Ge$_6$STe$_5$ (P1, triclinic), +1.5% biaxial strain parallel to (001) by GGA-PBEsol => lattice constant a 4.255 Å, lattice constant b 7.240 Å, lattice constant c 10.73 Å, density 5.997 g/cm³, mean distance to the nearest neighbour 2.707 Å, shortest distance from Ge to its first shell of neighbours 2.502 Å
terbium rhodium silicide (TbRhSi$_3$) (I4mm, tetragonal), +0.75% biaxial strain parallel to (001) by GGA-PBE => lattice constant a 4.208 Å, lattice constant c 9.762 Å, density 6.651 g/cm³, mean distance to the nearest neighbour 2.499 Å, shortest distance from Si to its first shell of neighbours 2.338 Å, longest distance from Si to its first shell of neighbours 2.562 Å